{"compound": "additional C atom in a-Ta₄N", "system": "in one cell, at the highest saddle of the easiest endless path, with nearby atoms Ta 2.01, Ta 2.02, Ta 2.11, Ta 2.20 Å away", "method": "r²SCAN", "remark": "a learned potential made the glass", "C Bader charge [e]": -1.70, "approximate volume change per added C atom [Å^3]": 8.4, "maximum host-atom displacement (Ta atom) [Å]": 0.50}
{"compound": "reaction CHOH* → CH* + OH* on Mo/Si-terminated tetragonal MoSi₂(110)", "method": "RPBE//rev-vdW-DF2", "remark": "not checked against measurements", "reaction energy with each species adsorbed separately [eV]": -1.87}
{"compound": "diffusion of the N self-interstitial along the Σ11 (113)[1-10] symmetric tilt grain boundary in rock-salt TiN", "method": "PBEsol", "remark": "not checked against measurements", "ΔE_seg (reference: same defect in bulk TiN, negative = segregation favored) [eV]": -4.78}
{"compound": "α-cristobalite SiO2(101) with 4.9 single silanols per nm²", "system": "band of the Si-O stretch of OH bonded to Hf and Si (one mode per cell) at the reacting site before the step O-HfCl3* + MeNH2 → O-HfCl2(NHMe)* + HCl (earlier: HfCl4 binds at O-H and loses Cl as HCl), 1.6 nm² cell", "method": "PBEsol", "remark": "not checked against measurements; less sure, as it couples to atoms that were held; rough, from few k-points", "in-plane IR intensity per cell (x + y) [km/mol]": 440}
{"compound": "TiN(001)/m-HfO₂(010)/TiN(001) stack with 7.5 extra O atoms per nm²", "system": "O atom (bonded to 2 Ti at 1.92 to 1.94 Å and 1 Hf at 2.10 Å; bonded to the added Ti; 2.0 Å into the monoclinic HfO2(010) from the electrode's outer plane) at Ti on Hf's site (2.9 Å into the monoclinic HfO2(010) from the electrode's outer plane) in a stack", "method": "r²SCAN", "remark": "one small model of the interface", "ground-state Bader charge of O [e]": -1.19, "number of screening electrons drawn onto the core-hole atom in states within roughly 1 eV of the Fermi energy": -0.01}
{"compound": "polar orthorhombic (Pca21) ZrO2 with Ti on 12.5% of the cation sites", "system": "(001) film at +2% biaxial strain, one quasi-random Zr28Ti4O64 cell, uniform polarization reversal with oxygen crossing the cation planes, through Pbcm", "method": "LDA", "remark": "not checked against measurements", "energy barrier to polarisation reversal, ΔEb [meV per formula unit]": 114.3, "energy of the switched state relative to the initial state, with the dopant sites unchanged [meV per formula unit]": 1.1, "½ΔP on switching, c-axis component [μC/cm2]": 75.5}
{"compound": "HfO2", "space_group": "Pca21", "system": "Ti on Hf's site next to a vacancy of O, charge -1, spin 1/2, on the O site with 4 Hf at a mean 2.18 Å, about C1 symmetry, nucleus: Hf with 6 O at 2.05 to 2.22 Å, 3.35 Å from the atom with the most spin, mean of 2 alike", "method": "DD-PBE0 on HSE06 geometries", "remark": "hardly checked against measurements for such a metal; the electron may be partly the host's own; the isotropic part lacks core polarization", "isotropic hyperfine coupling constant of ¹⁷⁷Hf [MHz]": -20.7, "¹⁷⁷Hf dipolar HFC A_dip (A∥ = A_iso + 2A_dip) [MHz]": -0.93}
{"compound": "V_N near the SiO₂/Al₀.₂₅Ga₀.₇₅N interface on the polar faces of Al₀.₂₅Ga₀.₇₅N", "system": "0.7 Å into the Al0.25Ga0.75N from interface 2, the N face, (000-1), of Al0.25Ga0.75N against SiO2, at a site bonded to 1 Al + 2 Ga + 1 Si", "method": "HSE06", "remark": "one site in one model; the defect moves or rebonds away from this site; includes a wider rearrangement of the stack; this method missed its lab check; includes rebonding", "mass-weighted atomic displacement on charge capture or emission, ΔQ (+3/+1) [amu^½ Å]": 12.4}
{"compound": "C diffusion along the (11-24)[1-100] symmetric tilt grain boundary in hcp Ru", "method": "RPBE", "remark": "the same calculation in r2SCAN missed its lab check", "substitutional C energy relative to the most stable C site there [eV]": 1.12, "ΔE(C_i) relative to the most stable C state there [eV]": 0.00}
{"compound": "rutile O₂Ti", "space_group": "P4₂/mnm, #136", "system": "Os(Ti) center, charge 0, spin 1, about D2h symmetry, nucleus: Os with 6 O at 1.95 to 2.01 Å, part of the defect and with the most spin", "method": "DD-PBE0 on HSE06 geometries", "Voronoi atomic spin population ρ [electrons]": 1.371}
{"compound": "monoclinic O₂Zr", "space_group": "P2₁/c, #14", "system": "Sc(Zr) center, charge +1, spin 1, about C1 symmetry, nucleus: O with 1 Sc at 2.19 Å and 2 Zr at 2.19 to 2.30 Å, 2.73 Å from the atom with the most spin", "method": "r2SCAN on HSE06 geometries", "remark": "a lower, rearranged state exists; in a test radical the isotropic part was over 25% off the all-electron value", "isotropic ¹⁷O HFCC [MHz]": -46.2, "¹⁷O anisotropic HFCC A_aniso (A∥ = A_iso + 2A_aniso) [MHz]": -50.1}
{"compound": "amorphous TiSi with one Ti atom replaced by La", "system": "site average", "method": "r²SCAN", "remark": "not checked against measurements; a learned potential made the glass; some hops differ from the host atom's; sites were chosen for an easy hop of the host's atom", "binding energy with an adjacent titanium vacancy, positive when binding is favorable [eV]": 0.96}
{"compound": "Ta(110) (clean surface)", "system": "ordered monolayer of the alkyne C14H26 (R-C≡CH → RCC* + ½ H2, R = dodecyl), grafting density 5.21 molecules/nm², 2 per simulation cell", "method": "optB88-vdW on rev-vdW-DF2 geometries", "remark": "not checked against measurements; noisy by about 0.05 eV", "bare-substrate work function [eV]": 4.99}
{"compound": "a bilayer of GaSe-type Ga2SSe (Se-Ga-Ga-S from the bottom) on GaSe-type Ga2SSe (S-Ga-Ga-Se from the bottom) sliding from AbbA BccB to AbbA CaaC stacking", "system": "sites lettered from the bottom, anions in capitals", "method": "rev-vdW-DF2", "remark": "not checked against measurements", "lattice constant (fixed at the monolayer value) [Å]": 3.693, "electrostatic potential step change (top − bottom, in vacuum) [mV]": 49.1, "switchable vertical polarization in 2D (half the absolute difference in areal dipole density between the two states) [pC/m]": 0.217, "2D elastic stiffness constant C11 of the monolayer [N/m]": 78.3, "2D elastic stiffness constant C12 of the monolayer [N/m]": 17.7}
{"compound": "substitutional nitrogen (N_O) with additional hydrogen near the a-SiO₂/a-InGaZnO₄ heterointerface", "system": "distance from interface 1 into the amorphous InGaZnO₄: 6.5 Å", "method": "TASK", "remark": "one site in one model; a metastable level in HSE06; the passivant doesn't stay bonded at the defect; includes a wider rearrangement of the stack; an unsure charge correction; the same calculation in HSE06 missed its lab check", "Et − Ev (+2/+1), a-InGaZnO₄ [eV]": 1.08}
{"compound": "C interstitial near the nitrided SiO₂/4H-SiC interface on the polar (0001) and (000-1) faces", "system": "5.5 Å into the amorphous SiO2 from interface 1, the Si face, (0001), of 4H-SiC against nitrided SiO2, bonded to 1 O + 1 Si at charge +2, bonded to 1 O + 2 Si at charge -1", "method": "HSE06", "remark": "one site in one model; one charge is only metastable; includes a wider rearrangement of the stack; the defect moves or rebonds away from this site; this method missed its lab check; includes rebonding", "vertical -1-to-0 level measured from the valence band maximum of 4H-SiC [eV]": 1.07, "ionic relaxation energy in charge state 0 after a vertical transition from charge state -1 [eV]": 2.14, "mass-weighted atomic displacement on charge capture or emission, ΔQ (0/-1) [amu^½ Å]": 8.7}
{"compound": "rock-salt MgO", "system": "(Al(Mg) + N(O)) complex, charge +1, spin 1/2, about C2v symmetry, nucleus: Mg with 5 O at 2.10 to 2.11 Å and 1 N at 2.24 Å, 2.24 Å from the atom with the most spin", "method": "PBEsol on HSE06 geometries", "²⁵Mg quadrupolar coupling constant CQ [MHz]": 0.35, "Voronoi atomic spin population ρ [electrons]": -0.003}
{"compound": "w-AlN", "system": "(Be(Al) + Sc(Al)) complex, charge 0, spin 1/2, about C1 symmetry, nucleus: Al with 4 N at 1.87 to 1.90 Å, 1.88 Å from the atom with the most spin, the higher in isotropic coupling's size of 2 such", "method": "PBEsol on HSE06 geometries", "remark": "the isotropic part lacks core polarization", "isotropic ²⁷Al HFCC [MHz]": -21.9, "axial part b of the aluminum-27 hyperfine interaction (A∥ = A_iso + 2b) [MHz]": 0.76}
{"compound": "dissociation of adsorbed CH₃CCHCCH₂ into CH₃CCHCCH* and H* on Al-terminated Ni₂Al₃(10-11)", "method": "harmonic transition-state theory on RPBE//rev-vdW-DF2", "lg(k_fwd/s⁻¹) at 200 °C": 1.6, "lg(k_fwd/s⁻¹) at 300 °C": 3.7, "lg(k_fwd/s⁻¹) at 400 °C": 5.2, "log10 of the reverse reaction rate per site in s⁻¹ at unit coverages and 300 °C": 2.3}
{"compound": "free-standing rutile (P42/mnm) SnO₂(110) slab with 4 cation layers", "system": "cell: 2×1, cell area: 43 Å², HF uptake: 4 per face per cell", "method": "r2SCAN+rVV10", "remark": "not checked against measurements", "cation layer 1–2 spacing change vs. bulk (layer 1 at surface, avg. of both sides) [%]": -0.1, "cation layer 2–3 spacing change vs. bulk (layer 1 at surface, avg. of both sides) [%]": 0.1}
{"compound": "bixbyite Y₂O₃(111) hydroxylated to 3.1 bridging OH groups per nm²", "system": "band of the antisymmetric Si-C stretch of CH3 bonded to Si (mixed with the rock of CH3 bonded to Si; 2 modes per cell) at the reacting site after the step O-H* + SiMe3(NMe2) → O-SiMe3* + HNMe2, lateral cell size 1.9 nm²", "method": "PBEsol", "remark": "not checked against measurements; the product may have lower forms; rough, from few k-points", "in-plane IR intensity per cell (x + y) [km/mol]": 3.0}
{"compound": "m-ZrO₂ (-111) slab in vacuum (P21/c, 6 cation layers)", "system": "with 2 H2O taken up on each face, doped with 1 Si for Zr per 44 Å² cell, dopants in the second cation layer", "method": "one-shot HSE06 on r2SCAN+rVV10 orbitals and geometries", "remark": "not checked against measurements", "energy of solution of silicon from α-cristobalite, releasing monoclinic ZrO₂ [eV per Si]": 1.709}
{"compound": "gaseous Ni(O2CH)2", "system": "name: bis(formato)nickel", "method": "binary-encounter-Bethe (BEB) theory on G0W0 levels//ωB97X-D3(BJ)", "remark": "not checked against measurements; a ground state's spin is unsure", "⟨σ_ion v⟩ for Maxwellian electrons at kT_e = 2 eV [m³/s]": 1.3e-16, "⟨σ_ion v⟩ for Maxwellian electrons at kT_e = 3 eV [m³/s]": 1.4e-15, "⟨σ_ion v⟩ for Maxwellian electrons at kT_e = 5 eV [m³/s]": 1.1e-14, "⟨σ_ion v⟩ for Maxwellian electrons at kT_e = 10 eV [m³/s]": 6.8e-14}
{"compound": "amorphous Ga₂O₃", "system": "O atom (bonded to 3 Ga; 3.49 Å from the defect) at interstitial H (charge -1; as H on metal; nearest metals Ga at 1.5 Å, Ga at 2.6 Å, Ga at 3.4 Å, Ga at 3.4 Å and Ga at 3.5 Å)", "method": "r²SCAN", "remark": "such values missed their lab check; a learned potential made the glass; usually not the lowest form at this charge", "nuclear quadrupole coupling constant C_Q of ¹⁷O [MHz]": 5.49, "asymmetry parameter η of the electric field gradient tensor": 0.21}